crystal & space group & functional & shear modulus [GPa] & Young's modulus [GPa] \\
\hline
Fe2Co2Ge & #166 & r2SCAN meta-GGA & 89 & 229 \\
zinc pyroarsenate & #12 & r2SCAN meta-GGA & 23 & 66 \\